Q: What does r2SCAN+rVV10 give for LaGeBr (R-3m)?
A: The ΔE_f is -1.48 eV/atom.

Task: estimate the r2SCAN+rVV10 result for BaAuBe (P63/mmc).
Answer: ΔE_f -0.25 eV/atom

Q: What does r2SCAN meta-GGA give for In(HCO2)2(OH) (#122)?
A: The ΔE_f is -1.15 eV/atom.

Q: What does r2SCAN meta-GGA give for BaZnCl4 (Pnna)?
A: The ΔE_f is -2.18 eV/atom.

Q: What does r2SCAN+rVV10 give for PdAs2O6 (P-31m)?
A: The ΔE_f is -1.16 eV/atom.

Task: estimate the DFT (PBE) result for LaIrP (#109).
Answer: average volume per atom 20.8 Å3/atom

Task: estimate the HSE (33% exact exchange) defect energies in mass action result for GaAs, doped with 10^20.58 cm⁻³ Be, grown at 900 °C with anion share 0.6 (remark: in holes, at the solubility limit).
Answer: log10 doping limit (cm⁻³) 20.11

Q: What does r2SCAN meta-GGA give for NdNiSi2 (#63)?
A: The ΔE_f is -0.85 eV/atom.

Q: What does r2SCAN+rVV10 give for a (112) slab of La2Sb (#139)?
A: The surface energy σ is 0.90 J m-2.

Q: What does r2SCAN meta-GGA give for Mg2Zr5C4N2 (#164)?
A: The ΔE_f is -1.07 eV/atom.

Task: estimate the Band-to-band tunnelling model with HSE06 gap and PBE momentum matrix elements result for 10 µm of 3C-C, doped to 2e15 cm⁻³ (remark: an upper limit).
Answer: log10 of the tunneling current density at breakdown -20 A/cm²

Q: What does PBE perturbation theory with r2SCAN-D4 force constants give for Zn-ZIF (2-Cl, 4-H, 5-H)?
A: The low-frequency dielectric constant is 2.07.

Q: What does r2SCAN+D4 give for α-ZrNI (Pmmn)?
A: The total magnetic moment per atom is 0.00 μB per atom.

Task: estimate the r2SCAN+rVV10 result for Tl3BS3 (#160).
Answer: total magnetic moment per atom 0.00 μB per atom

Q: What does VASP and PySCF (embedded CASSCF) give for Cr3+-doped Cs2KScF6 compressed to 7 GPa?
A: The ²E_g energy level is 2.444 eV, the E_abs(⁴T_2) is 1.890 eV, the Stokes shift energy of the ⁴T_2 level is 0.300 eV and the luminescence energy is 1.591 eV.

Q: What does r2SCAN+rVV10 give for TlHf2Te4 (#164) (non-spin-polarized)?
A: The D_calc is 8.36 g/cm^3, the cohesive energy of the solid is 4.51 eV/atom and the density of states at the Fermi level is 0.421 per eV per atom.

Q: What does r2SCAN meta-GGA give for Sr2PdAs2 (#71)?
A: The average volume per atom is 25.0 Å3/atom.

As measured, PtP2 (Pa-3) has a density of 9.01 g/cm³.
Task: estimate the r2SCAN+rVV10 result for pyrite-type platinum diphosphide.
Answer: D_calc 9.16 g/cm^3, E_hull (compound itself excluded from the hull) -362 meV/atom and cohesive energy of the solid 5.20 eV/atom

Task: estimate the HSE06+D3 result for lutetium oxyiodide (LuOI) (#129).
Answer: calculated electronic band gap 4.21 eV

Task: estimate the VASP (PBE, initial state) result for the Si–NH–Si(O)(O) dimer functionalized with HO– (left) and –OH (right) at +0.5% applied strain.
Answer: O 1s BE shift -0.56 eV and Si 2p core-level shift of the right atom 1.62 eV

Task: estimate the HSE06 hybrid DFT result for RbSnTeCl (#25).
Answer: calculated electronic band gap 0.99 eV

Task: estimate the VASP (LDA) result for ballistically displaced Tl in InP subjected to −1.5% strain.
Answer: TDE 11.0 eV, energy barrier to the displaced atom's return 0.405 eV and pair relaxation volume -15.3 Å3

Q: What does DFT (PBE) give for Ba2Ir3PtSn4 (#99)?
A: The total magnetic moment per atom is 0.00 μB per atom.

Task: estimate the DFT (PBE) result for Ti2Rh (I4/mmm).
Answer: total magnetic moment per atom 0.00 μB per atom